At the harmonic transition-state theory on rev-vdW-DF2 level, the dissociation of adsorbed H2O into adsorbed OH and H on Al/Ni-terminated NiAl(110) with 10.7 preadsorbed O atoms per nm² (0.94 nm² cell) (remark: this method missed its lab check on clean surfaces' barriers; the barrier may be too high, as the path starts above the reactants' lowest state; the surface itself rearranges; any barrier to entering the layer is left out) shows a log10 of the reactive uptake coefficient at 300 °C, excluding site blocking by the layer of -1.4.
At the PBEsol on HSE06 geometries level, the aluminum–arsenic complex (AlSi–AsSi) in quartz (SiO2) [P3221] (charge +1, spin 1/2, about C1 symmetry, nucleus: O with 2 Si at 1.59 to 1.63 Å, 2.58 Å from the atom with the most spin) (remark: HSE06, which gave the structure, may spread the hole too far) shows an a_iso(¹⁷O) of -1.43 MHz, an axial component of the ¹⁷O hyperfine tensor, (A∥ − A_iso)/2 of -13.4 MHz, a ¹⁷O C_Q of -4.87 MHz and a Voronoi spin population of the atom of 0.082 electrons.
At the DLPNO-CCSD(T)/CBS//B3LYP-D4 plus ωB97M-V/SMD solvation with no outer waters level, [Cu(H2O)4]^+ + C2O4^2- = [Cu(C2O4)(H2O)]^- + 3 H2O (aqueous) (ligand, in any protonation state: oxalate) (remark: the same calculation in ωB97M-V/SMD missed its lab check; the method's mean absolute error on like measurements is 9.5 log units) shows a log K for binding at 25 °C of 13.5.
At the r2SCAN+rVV10 level, one Ga atom on substrate-free monolayer 1H-WS2 with a W-centred vacancy including three of its first-shell S atoms (cut from the top face) (where it lands from above) shows a Bader charge of Ga of 0.45 e, a Hirshfeld moment on Ga of 0.04 μB, a net spin moment of 1 μB and a shortest Ga–W distance d_min of 3.03 Å.
According to r2SCAN+rVV10, the band of the Ga-O stretch of OH bonded to Ga (one mode per cell) at the reacting site after the step H2O(g) → OH* + H* (at an adatom and the nearest rest atom (bare Ga and bare Ga)) on clean GaN(0001)-2×2 with Ga adatoms (1.0 nm² cell) (remark: not checked against measurements; the product may have lower forms) has an IR intensity per cell from the dynamic dipole normal to the surface of 9.0 km/mol.
According to r2SCAN, interstitial B in Ti2AlC [P63/mmc] (most stable site, B next to 3 Al) has a closest B-Al contact of 2.12 Å and a distance from B to the nearest ideal Al lattice site of 1.76 Å.
According to ωB97X-D3(BJ), gaseous CH2CHO⁺ (singlet, rearranged, cation of: vinoxy radical) has a zero-point vibrational energy of 1.235 eV, a lowest harmonic frequency of 622 cm^-1 and a highest harmonic frequency of 3282 cm^-1.
At the RPBE//rev-vdW-DF2 level, the H-transfer step from adsorbed CH3C(CH2)C(CH2)CH2 to the Ru(10-15) surface, CH3C(CH2)C(CH2)CH2* → CH3C(CH)C(CH2)CH2* + H* (remark: not checked against measurements) shows a reaction energy with each species adsorbed separately of -0.06 eV.
At the r2SCAN+rVV10 level, the reaction Si-CH3 + HF → Si-F + CH4 of one molecule with one Si-CH3 bond in Si30C10O55H30 model of organosilicate glass (SiCOH) with a methyl-to-silicon ratio of 1:3 (at one 1.83 Å bond picked as typical, with the attacked Si bonded to 3 O and 1 C, and the leaving C to 3 H and 1 Si at angles of 110°, 111° and 112° to the bond, with the molecule beside it, before it reacts) (remark: the glass is a bond-switching model) shows a q_Bader(attacked Si) of 3.15 e, a partial charge (Bader) on the leaving C of -0.76 e, a Bader charge on the F atom of the molecule of -0.79 e and a Bader effective charge of the H atom that undergoes transfer of 0.75 e.
At the HSE06 on r2SCAN geometries level, an O atom (bonded to 4 In; 3.75 Å from the defect) at interstitial H (charge +1; as a hydroxyl; nearest metals In at 2.7 Å, In at 2.8 Å, In at 2.9 Å, In at 3.0 Å and In at 3.1 Å) in amorphous In-Ga-Zn oxide (In:Ga:Zn = 4:1:1) (remark: such values missed their lab check; a learned potential made the glass; includes a lasting rearrangement of the glass) shows a ¹⁷O quadrupolar coupling constant C_Q of -2.25 MHz.
At the RPBE on r2SCAN geometries level, Re at an Ru site in a-Ru50Ta50 (mean over sites) (remark: not checked against measurements; a learned potential made the glass; only 2 sites gave a value) shows a substitutional defect formation energy (bulk Re and bulk Ru reservoirs) of 0.38 eV.
At the r2SCAN+rVV10 level, a free-standing (001) film of 6 cation layers cut from monoclinic (P21/c) Hf0.5Zr0.5O2 (Hf and Zr in alternate planes, 2×1 cell, bare) (remark: not checked against measurements) shows a ⟨M–O⟩ bond length of 2-coordinated O at the lower-vacuum-level termination of 2.03 Å, a Bader charge averaged over O sites bound to 2 cations on the face of lower vacuum level of -1.28 e, a ⟨M–O⟩ bond length of 3-coordinated O at the lower-vacuum-level termination of 2.06 Å, a Bader charge averaged over O sites bound to 3 cations on the face of lower vacuum level of -1.28 e, a ⟨M–O⟩ bond length of 4-coordinated O at the lower-vacuum-level termination of 2.24 Å and a Bader charge averaged over O sites bound to 4 cations on the face of lower vacuum level of -1.37 e.
At the PBE0-D3(BJ)//ωB97X-D3(BJ) level, the gas-phase dissociative ionization e⁻ + Ga(allyl)2 → Ga(allyl)⁺ + allyl + 2 e⁻ (remark: not checked against measurements) shows a thermodynamic threshold (T = 0 K) of 7.82 eV.
At the DD-PBE0 on HSE06 geometries level, O on N's site next to a vacancy of Si in Si2N2O [Cmc21] (charge 0, spin 1/2, about C1 symmetry, nucleus: N with 1 N at 1.39 Å and 2 Si at 1.85 to 1.93 Å, with the most spin) shows an isotropic hyperfine parameter A_iso of ¹⁴N of 29.8 MHz, a ¹⁴N dipolar HFCC A_dip (A∥ = A_iso + 2A_dip) of 29.9 MHz, a ¹⁴N NQCC of 3.75 MHz and a Voronoi spin population of the atom of 0.559 electrons.
At the r2SCAN+rVV10 level, the etch step (*Si)GeBr3 + H2O(g) → *SiH + GeBr3(OH)(g) (H2O breaking the last Ge-Si back bond) on hydrogen-terminated silicon (111) with one Si-H bond per top-layer atom (1.15 nm² cell) shows a dipole change Δμ per cell along the outward surface normal (TS minus starting surface) of 0.52 e Å, a TS Hirshfeld charge (reacting Si atom) of -0.07 e, a TS Hirshfeld charge (reacting Ge atom) of 0.38 e, a TS Hirshfeld charge (reacting O atom) of -0.16 e, a TS Hirshfeld charge (reacting H atom) of 0.06 e and a post-reaction outward dipole of the simulation cell minus that of the pre-reaction surface (any gas-phase product excluded) of 0.38 e Å.
At the DLPNO-CCSD(T)/CBS//B3LYP-D4 plus ωB97M-V/SMD solvation level, the aqueous reaction Si(OH)3(OB(OH)2) + H2O2 → B(OH)2(OOH) + Si(OH)4 (undissociated molecules at 1 mol/L in pure water, no explicit solvent) (remark: checked against only a few measurements) shows a reaction free energy at 25 °C of 6.0 kJ mol⁻¹.